First-principles data

Q: What does HSE give for the Hf$_{\mathrm{Lu}}$ defect in double perovskite BiLuO$_6$Sr$_2$ (site fraction 1/4) (remark: doubtful: it includes the strain energy of another functional's geometry)?
A: The ΔE$_{sub}$ is -0.25 eV.

Q: What does GGA-PBEsol give for the Pb$_{\mathrm{W}}$ defect in Al$_{12}$W (No. 204) (site fraction 1/4) (remark: doubtful)?
A: The ΔE$_{sub}$ is 3.36 eV.

Task: estimate the r²SCAN result for the Zr$_{\mathrm{Ti}}$ defect in B$_2$O$_6$SnTi (No. 148) (site fraction 1/4) (remark: doubtful: the cell isn't fully relaxed).
Answer: ΔE$_{sub}$ -1.28 eV

Task: estimate the HSE result for the Pd$_{\mathrm{Cu}}$ defect (next to 3 Ga and 6 La) in CuGaLa (No. 157) (site fraction 1/18).
Answer: ΔE$_{sub}$ -1.68 eV

Task: estimate the r²SCAN result for the Al$_{\mathrm{Si}}$ defect (site 1 of 4) in Ge$_5$Si$_7$ (No. 115) (site fraction 1/28).
Answer: ΔE$_{sub}$ 0.44 eV

Task: estimate the SevenNet-0 (machine-learned potential) result for the Cu$_{\mathrm{Ni}}$ defect (site 2 of 2) in GeNi$_3$S$_2$Se$_2$ (No. 5) (site fraction 1/12).
Answer: ΔE$_{sub}$ 0.14 eV

Q: What does r²SCAN give for the In$_{\mathrm{Hg}}$ defect in Cu$_2$HgI$_4$ (No. 111) (site fraction 1/4)?
A: The ΔE$_{sub}$ is -0.05 eV.

Task: estimate the GGA-PBEsol result for the N$_{\mathrm{C}}$ defect (next to 4 Si) in C$_4$HfSi$_2$W (No. 156) (site fraction 1/16).
Answer: ΔE$_{sub}$ -1.51 eV